Calculated properties

one Sn atom on defect-free freestanding single-layer 1H-TaS2 (as-landed position, N_sheet = 48 with PBC) was studied in rev-vdW-DF2, where its work function Φ from the vacuum level on the atom's side equals 5.30 eV.
The removal of one surface atom as HfCl4(g) on hydroxylated monoclinic HfO2(-111) (2.3 terminal + 2.3 bridging OH nm⁻²) after adsorbing 3.1 HCl nm⁻² (surface area of 1.31 nm² per cell) was studied in RPBE//r2SCAN+rVV10 (remark: not checked against measurements; a rebuilt layer, which a real surface needn't reach; an upper bound), where its lowest-energy removal cost among the sites examined, any ligands taken off the surface equals 5.13 eV.
Within HSE06 + Boltzmann transport with a constant mean free path, Pt3Ga in P4/mbm (r2SCAN structure) (remark: the same calculation in r2SCAN missed its lab check; the mean Hall coefficient's sign depends on the scattering that is assumed) is found to have an ordinary Hall effect (OHE) coefficient in a weak a-axis magnetic field at 295 K (negative for electrons) of -1.85 ×10⁻¹⁰ m³/C, a R_H (ordinary, B → 0, B ∥ c, T = 295 K, negative if electron-like) of -0.035 ×10⁻¹⁰ m³/C and a direction-averaged ordinary low-field Hall coefficient R_H at 295 K (negative for electrons) of -1.25 ×10⁻¹⁰ m³/C.
Interstitial O in β-Si3N4 in P63/m (net spin 1 μB at charge +1 and 0 μB at charge 0, in a metastable form at charge 0) was studied in HISS (remark: such values missed their lab check), where its luminescence band width at 0 K for capture of an electron by the defect with charge +1 equals 0.74 eV.
Within r2SCAN-D4//PBE0-D3(BJ), the gas-phase reaction SeEt2 → SeHEt + C2H4 (remark: not checked against measurements) is found to have an enthalpy change of the reaction at 298 K of 98.9 kJ/mol.
Within DD-RSH-CAM, a copper-for-boron substitution in zinc-blende BP in #216 (remark: this method missed its lab check) is found to have a q_max (stable charge states) of 1 e and a lowest thermodynamically stable charge state of -2 e.
Within r2SCAN with HSE06 band edges, an antimony-for-tantalum substitution in LiNbO3-type LiTaO3 (remark: the host's gap is unsure) is found to have an ε(0/2−) − E_v of 4.46 eV and an E_c − ε(0/2−) of 0.98 eV.
Within harmonic transition-state theory on RPBE//rev-vdW-DF2, B–H bond scission in adsorbed BH to give adatoms on fluorine-precovered Rh(111) (13.9 F atoms/nm²) (in-plane cell area 1.01 nm²) (remark: an adsorbed atom has sunk below the surface; only an estimate, as no saddle converged) is found to have a log10 k_b (s⁻¹ per site, unit coverages) at 300 °C of 5.6.
The reaction WF6 → WF5* + F* at a full inhibitor layer of aniline (bound by aniline → C6H6N* + ½ H2; 4.5 per nm²), less one molecule per cell, on clean (100) surface of TiN (10 Pa gas pressure, 1.78 nm² cell) was studied in transition-state theory on rev-vdW-DF2//r2SCAN+rVV10 (remark: not checked against measurements; from a constrained structure, not a true saddle; the rate leaves out the wait in a deeper state, so may be far too fast; the top may be a constrained point on the way into the layer; with estimated vibrations), where its log10(k_rev/s⁻¹) at 400 °C equals -6.3 and its lg of the reactive collision probability at the surface at 400 °C equals -2.4.
Within harmonic transition-state theory on rev-vdW-DF2, the dissociation of adsorbed CO into C and O adatoms on Mo(110) at an initial O coverage of 10.7 nm⁻² (in-plane cell area 1.12 nm²) (remark: this method missed its lab check on clean surfaces' barriers; the layer has a lower arrangement that the search missed; the layer rearranges into a higher form than its reference, and a lower one may exist) is found to have a base-10 logarithm of the forward reaction rate constant in s⁻¹ at 200 °C of 0.7, a base-10 logarithm of the forward reaction rate constant in s⁻¹ at 300 °C of 2.6, a base-10 logarithm of the forward reaction rate constant in s⁻¹ at 400 °C of 3.9 and a log10 k_b (s⁻¹ per site, unit coverages) at 300 °C of -9.0.
Within ωB97M-V/SMD//B3LYP-D4, the second transition state in the aqueous cleavage of the Ge-O bond of Ge(OH)3-OGe(OH)3 (a cluster model of GeO2) by NH2OH (by its O) (3 further explicit waters, etchant at 1 mol/L, associative path; at this point: H transfer) is found to have a Ge-O WBO (bond to leaving group) of 0.43, an IAO partial charge of the central Ge of 1.71 e and a leaving O atom charge (IAO) of -0.87 e.
the Se–I pair (neutral atoms, isolated) (energies in the center-of-mass system, classical scattering by the repulsive branch of the lowest state identified) was studied in scalar-relativistic MP2 (remark: not checked against measurements), where its transport cross-section σ_tr at E = 100 eV equals 5.17 Å² and its transport cross-section σ_tr at E = 300 eV equals 3.21 Å².